hexagonal Zr2AgZn6 intermetallic (P6/mmm) / PET-OMAD-S (machine-learned potential) / V/N 16.0 Å3/atom
hexagonal CaAgSb (calcium silver antimonide) (P63mc) / r²SCAN / single-crystal elastic constant C13 29.54 GPa / single-crystal elastic constant C33 68.73 GPa / single-crystal elastic constant C44 34.93 GPa / Poisson's ratio ν_H in the Hill approximation 0.260 / isotropic aggregate V_P 4.020 km s⁻¹ / aggregate shear-wave velocity V_S 2.288 km s⁻¹
half-Heusler SnPdHf / PBEsol+DMFT / largest paramagnetic-state d-shell local moment at long times 0.010 μB / largest instantaneous d-shell magnetic moment 0.812 μB
orthorhombic MgScZnGa intermetallic (Pmmm) / HSE06 / E_form -0.39 eV atom⁻¹
AlB5P5As (Pm), +2% uniaxial strain along [010], other dimensions held / PET-OMat-S (machine-learned potential) / lowest optical phonon frequency at Γ (imaginary shown as negative) 86.81 cm-1
Ga4NP2As (I-42m), +3.6% shear strain between [110] and [001] / DD-r2SCANH / theoretical bandgap 1.49 eV
alpha-vanadium pentoxide (Pmmn) / PBEsol+DMFT / largest paramagnetic-state d-shell local moment at long times 0.042 μB / largest instantaneous d-shell magnetic moment 1.462 μB
cubic IrNiCuAl intermetallic (F-43m) / MACE-MPA-0 (machine-learned potential) / compression modulus 197 GPa
monoclinic Sn4Mg2NaKO10F2 (C2/m) / B3LYP / theoretical bandgap 3.82 eV
cubic AgCr4NiS8 (silver chromium nickel sulfide) (F-43m), on the lattice of AgCr4NiSe8 / PBEsol (remark: doubtful) / lowest optical phonon frequency at Γ (imaginary shown as negative) 80.91 cm-1
orthorhombic Al3NPAs (Imm2), -0.5% uniaxial strain along [010] / r²SCAN / longest center-to-vertex distance in the N coordination polyhedron 2.026 Å / mean transverse strain ε_trans 0.151 %
orthorhombic ordered Ti0.75Zr0.25Ru (Pmmm) / PBEsol / elastic Debye temperature θ_D 463.4 K
trigonal Zn7MgS6Se2 (P3m1), on the lattice of CdZn7S6Se2 / DD-RSH-CAM / theoretical bandgap 3.37 eV
trigonal ZrWN (zirconium tungsten nitride) (P31m) / r²SCAN / room-temperature resistivity 38.2 μΩ·cm
MgHgS2 (P3m1), +0.75% uniaxial strain along [1-100] / HSE06 / unit-cell edge length a 4.133 Å / unit-cell edge length c 13.26 Å / ρ 4.921 g/cc / mean nearest-neighbor separation 2.494 Å / shortest bond length from S to its first coordination sphere 2.453 Å / longest center-to-vertex distance in the S coordination polyhedron 2.569 Å
monoclinic Hf3NbPd8 intermetallic (C2/m), on the lattice of NbV3Pd8 / BEEF-vdW / DOS near E_F (about ±0.4 eV) 0.575 states/eV per atom